Computed values

At the r2SCAN level, Mo_Ge in stannite copper cadmium germanium selenide (1 in 5) shows a total magnetization of the cell of 2 μB and a maximum local spin moment of 1.441 μB.